crystal, space group, system, theory, lowest optical phonon at the zone centre (negative if imaginary) [cm⁻¹]
Sn₃SiGe₄, P3m1, (112̄0) plane strained biaxially by -0.5%, DFT-PBE, 29.65